* amorphous InZnO_x (In/Zn = 1/1), In atom (with a share of the trapped electrons; neighbours O at 2.06, 2.23, 2.24 and 2.26 Å; nearest metal Zn at 2.73 Å; 4.39 Å from the defect) at interstitial H (charge -1; as a hydroxyl; nearest metals Zn at 2.4 Å, Zn at 2.5 Å, In at 2.5 Å, In at 2.6 Å and In at 2.7 Å): LAK ΔSCF on r²SCAN geometries (remark: not checked against measurements; a learned potential made the glass; it may ionize in a larger cell; metals trap two of the electrons, and in HSE06 such forms are almost never as stable as charge +1; includes a lasting rearrangement of the glass; without the cell's charged background, about 0.2 eV higher per unit of positive charge) ΔBE(In 3d) relative to the In mean in the defect-free film -0.55 eV
* Ga in place of one Ir atom 1.8 Å below the Ir(100) surface: rev-vdW-DF2 (remark: the real surface reconstructs, unlike this one) vertical offset of Ga above the highest atoms of the clean substrate -1.88 angstrom, deviation of the gallium atom from the regular lattice position 0.05 angstrom, r(Ga–nearest Ir) 2.66 angstrom, q_Bader(Ga) 0.88 e, maximum host-atom displacement 0.04 angstrom
* dissociation of adsorbed HI into adsorbed H and I on the Ru/Si-terminated (110) surface of CsCl-type RuSi: rev-vdW-DF2 (remark: not checked against measurements) reaction energy at infinite separation of the adsorbed species -1.26 eV
* hydroxylated monoclinic ZrO2(-111), with 4.5 bridging OH per nm², reaction O-H* + ZrCp(NMe2)3 → O-Zr(NMe2)3* + CpH (first ligand exchange), 1.33 nm² cell: r²SCAN+rVV10 (remark: not checked against measurements) energy of the separated products relative to the separated reactants -2.26 eV, energy of the adsorbed products relative to the separated reactants, before desorption -2.95 eV, energy required to desorb the gaseous product 0.69 eV
* InP, O_i defect, neutral, 1e20 defects/cm³, 300 K, relaxation-time approximation: r²SCAN + T-matrix and Boltzmann transport (remark: this method missed its lab check; rough, as an atom is too loosely held to be harmonic) phonon frequency at 50% cumulative lattice thermal conductivity 1.3 THz, MFP below which phonons contribute 50% of the lattice thermal conductivity 190 nm
* gaseous SnCl(NMe2)2⁺, singlet, cation of: chlorobis(dimethylamido)tin: ωB97X-D3(BJ) (remark: a ground state's spin is unsure) net atomic charge of tin in the Hirshfeld scheme 0.83 e, net atomic charge of chlorine in the Hirshfeld scheme -0.06 e, Hirshfeld fragment charge of each dimethylamide ligand 0.11 e
* clean NiSi(010) surface (indexed in Pnma with b as the shortest axis), Cl atom (in Cl4W; bonded to W; one of 2 alike) of reacted WCl6 (split into Cl4W (on Ni and Si) and 2 × Cl (on Si)), coverage 0.89 per nm²: r²SCAN+rVV10 (remark: the thin slab distorts; the surface is metastable, as it has a lower form; other products may be lower) interatomic distance between bonded Cl and W atoms 2.32 angstrom, vertical distance above the highest heavy atom of the adsorbate-free surface 2.8 angstrom
* zinc-blende SiGe (space group F-43m), C on Si's site next to interstitial H, an ordered alloy, in its lowest form at each charge: DFT-HSE06 (remark: not checked against measurements) defect relaxation volume for q = 0 -7.7 Å^3, formation energy sensitivity to equibiaxial tensile strain in the (001) plane for the defect with charge 0, ∂E_form/∂ε 53 meV/%, strain sensitivity of the defect formation energy under [110] uniaxial tensile stress, signed minimum over orientations (q = 0) -27 meV/%, maximum ∂E_form/∂ε over orientations, uniaxial tension along [110] with lateral relaxation, charge state 0 78 meV/%